DFT results

| formula | symmetry | functional | DOS within ~0.2 eV of E_F [states/eV per atom] |
|---|---|---|---|
| GaAuCaBa | R3m | M06-SX | 0.482 |